Co substituting for Si at the asymmetric 61.9° grain boundary (1 -5 5)/(-7 -1 1) (Σ17) in fluorite CoSi2, lowest-energy configuration found, 3.96 antisites/nm² | RPBE (remark: not checked against measurements; may depend on the cell's size) | mean energy of segregation per antisite defect from a substitutional lattice site in bulk CoSi2 (negative if exothermic) -1.40 eV